formula	case	method	result
Al(N(CH3)2)2(acac)* on Al–Co-terminated CoAl(110)	acac: acetylacetonate	rev-vdW-DF2	Al-O bond length within the adsorbate 1.80 Å; longest C-O bond length within the adsorbate 1.48 Å; longest Al-N bond length within the adsorbate 1.90 Å; longest C-N bond length within the adsorbate 1.49 Å
Al(dmap)(CH3)2 adsorbed on Al/Ni-terminated NiAl(110)	dmap: 1-dimethylamino-2-propoxide	rev-vdW-DF2	Al-O bond length within the adsorbate 1.90 Å; C-O bond length within the adsorbate 1.45 Å; longest C-N bond length within the adsorbate 1.50 Å
Al(CH3CH(CH2)CH3)(acac) adsorbed on Al-terminated RuAl(100)	acac: acetylacetonate	rev-vdW-DF2	Al-O bond length within the adsorbate 1.87 Å; longest C-O bond length within the adsorbate 1.49 Å